Computed values

Al3As6BiGa2 (space group P3m1), same cell size and shape as InGa2Al3As6 by SOGGA -> calculated E_g (direct) 0.466 eV